a Si vacancy near the interface of nitrided SiO2 on Si0.75Ge0.25(110) strained to Si (8.5 Å into the Si0.75Ge0.25 from interface 1, at a site bonded to 3 Ge + 1 Si) was studied in TASK (remark: one site in one model; the same calculation in HSE06 missed its lab check), where its (0/-1) charge transition level above the VBM of Si0.75Ge0.25 equals 0.35 eV and its (-1/-2) charge transition level above the VBM of Si0.75Ge0.25 equals 0.71 eV.